DFT results

Q: What does MACE-MPA-0 (machine-learned potential) give for GaInPSb (Pmm2)?
A: The volume is 28.0 A^3/atom.

Task: estimate the GFN1-xTB (tight binding) result for Al2PAs (R3m) (-2% biaxial strain in the (0001) plane).
Answer: ΔE vs. the undeformed cell 8.092 meV/atom and direction-averaged in-plane stress σip (positive for tension) -3.119 GPa

Task: estimate the LAK result for PtPdAsI (P3m1).
Answer: average DOS within approximately ±0.2 eV of the Fermi level 0.597 states/eV per atom

Q: What does PET-MAD-S 1.6 (machine-learned potential) give for TiMg₄N₄ (P4̄3m)?
A: The formation energy is -0.80 eV atom⁻¹.

Task: estimate the PBE result for GaInTe₂ (I222) (+1% uniaxial deformation along [100]).
Answer: ΔE vs. the undeformed cell 0.406 meV/atom and uniaxial stress σ (positive in tension) 0.486 GPa

Task: estimate the MACE-MPA-0 (machine-learned potential) result for Tl2OsCl3Br3 (Fmm2).
Answer: volume 31.1 A^3/atom

Task: estimate the BLYP result for Cd₃Mn (P4/mmm).
Answer: net magnetic moment μ 0.00 μB/atom

Q: What does PBE give for TiVO4 (P-421m)?
A: The average DOS within approximately ±0.4 eV of the Fermi level is 0.395 states/eV per atom, the spin polarization around the Fermi energy is 89.70 % and the max. atomic spin moment ms is 0.963 μB.

Q: What does HSE06@PBE give for Li2TaNbO6 (R-3) (+1% biaxial strain in the (0001) plane)?
A: The computed energy gap is 4.69 eV.

Q: What does PBEsol give for a sheet of W3S5Te (+0.75% biaxial strain in its plane)?
A: The computed energy gap is 1.72 eV.

Q: What does PBEsol give for PtHfSi (Pnma) ((001) biaxial strain, ε = -1%)?
A: The ΔE vs. the undeformed cell is 3.713 meV/atom and the direction-averaged in-plane stress σip (positive for tension) is -3.777 GPa.

Task: estimate the PBE+U result for NaV4Mn3O12 (P-1).
Answer: computed Eg sampled on the k-grid (possibly larger than the full-zone gap, set to 0 when less than 0.1 eV) 0.00 eV

Task: estimate the PBE result for Zr₂CaSrO₆ (P4/mmm).
Answer: effective mass of electrons 0.52 mₑ

Task: estimate the PBE result for In4GaP4As (Cm) (+1% biaxial strain in the (001) plane).
Answer: effective mass of electrons 0.04 mₑ

Task: estimate the GFN1-xTB (tight binding) result for dhcp Cu (+1.5% uniaxial deformation along [112̄0]).
Answer: minimum optical phonon frequency ω_min at the Γ point (imaginary modes negative) 47.65 1/cm

Q: What does PET-OMat-S (machine-learned potential) give for Co4NiSi10 (Immm)?
A: The volume is 12.8 A^3/atom.

Q: What does LDA give for W₆C₅ (C2/m) (+1% uniaxial deformation along [100])?
A: The computed energy gap is 0.00 eV.

Task: estimate the PBEsol result for BiAgZn₂O₄ (Pmc2₁) ((001) biaxial strain, ε = +3%).
Answer: average DOS within approximately ±0.4 eV of the Fermi level 0.324 states/eV per atom, ΔE vs. the undeformed cell 12.02 meV/atom and direction-averaged in-plane stress σip (positive for tension) 4.710 GPa

Q: What does TPSS give for AlGaN₂ (P3m1) (+1.5% (0001) biaxial strain, out-of-plane dimension fixed)?
A: The computed min. direct gap is 2.479 eV.

Q: What does r2SCAN+rVV10 give for Ga₃InSe₃S (P3m1)?
A: The minimum optical phonon frequency ω_min at the Γ point (imaginary modes negative) is 19.34 1/cm.

Task: estimate the r2SCAN+D3(BJ) result for ScInZn₃O₆ (R3m).
Answer: formation energy -2.14 eV atom⁻¹

Task: estimate the r2SCAN result for NbMoS3Se (P3m1) (at 1.5 GPa).
Answer: average DOS within approximately ±0.2 eV of the Fermi level 0.436 states/eV per atom

Q: What does PBEsol give for InB₅P₆ (Cm) (remark: doubtful: it includes the strain energy of another functional's geometry)?
A: The formation energy is -0.11 eV atom⁻¹.

Q: What does PBE give for CrTiC₂ (Fd3̄m) (remark: doubtful)?
A: The ΔE vs. R3̄m order is 5.182 meV/atom.